Simulation summary

## CdZn2Te3 (Imm2, orthorhombic), temperature: 300
DFT-r2SCAN results
largest eigenvalue of κ_lat (r2SCAN, phonon BTE, T = 300 K): 7.47 W/m-K
κL (avg., isotopically pure, 300 K, r2SCAN-BTE): 7.12 W/m-K
r2SCAN BTE 4ph share of heat-carrying phonon scattering at T = 300 K: 17.6 %
cutoff MFP giving half of the total lattice thermal conductivity at 300 K by the BTE with the r2SCAN meta-GGA: 158.0 nm
aa component of the lattice thermal conductivity tensor at 300 K (BTE with r2SCAN force constants): 7.47 W/m-K
κL along b at 300 K (r2SCAN, phonon BTE): 6.60 W/m-K

## MgCdSi2P4 (I-4, tetragonal)
r²SCAN, of the electrons alone, at long wavelengths results
Δn: 0.011
refraction index: 2.940

## SrSn(PO4)2 (C2/c, monoclinic)
DFT-r2SCAN results
density ρ: 4.10 g/cm^3
formation energy ΔEcp relative to the most competing phases: -13 meV/atom
cohesive energy per atom: 5.46 eV per atom
experimental value: density 4.146 g/cm³ (single crystal, 298 K, X-ray density, single-crystal X-ray diffraction)

## Sr2Ti3O8 (Cmm2)
DFT-HSE06 results
heat of formation: -3.2 eV per atom

## NaBC (P63/mmc, hexagonal)
DFT-HSE06 results
magnetization M: 0.0 Bohr magnetons per atom

## (111) Cs2HgAsI6 surface (Fm-3m, cubic)
r²SCAN+rVV10 results
ionization potential (IP): 5.6 eV

## Sr2In2S5 (P-3m1)
r²SCAN+rVV10 results
heat of formation: -1.5 eV per atom

## CdAsP (Pna21, orthorhombic), temperature: 300
Boltzmann equation in r²SCAN results
average κL (r2SCAN, 300 K): 6.98 W/m-K
r2SCAN BTE phonon thermal conductivity κph in the direction of poorest heat conduction at 300 K: 6.61 W/m-K
ratio of maximum to minimum directional lattice thermal conductivity at 300 K from the Boltzmann transport equation with the r2SCAN functional: 1.13
average relative linewidth ⟨Γ/ω⟩ at 300 K from the r2SCAN phonon Boltzmann equation: 1.04 %
relative coherence contribution to the lattice thermal conductivity at 300 K (BTE, r2SCAN): 0.76 %

## Ba4Nb2O9 (P-3c1, trigonal)
DFT-r2SCAN results
magnetization M: 0.0 Bohr magnetons per atom

## Rb2VO3 (Cmcm)
derived from Berry phases for the Born charges (r²SCAN+U) results
maximum principal-axis Born charge Z* for V: 4.33 e

## Ag6SnWS8 (F-43m, cubic)
DFT-r2SCAN results
magnetization M: 0.0 Bohr magnetons per atom

## Ti6OF (P-31c, trigonal)
r²SCAN, with independent particles results
extinction coefficient k of the film at 248 nm: 2.46
refractive index n of the film at 248 nm: 1.21